Calculated properties

Crystal & Symmetry & Method & Remark & Maximum local spin moment [Bohr magnetons] \\
\hline
CoSc$_{2}$Mg$_{2}$ & I4/mmm & DFT (PBEsol) & doubtful: the k-mesh, or the interpolation on it, may be too coarse & 0.651 \\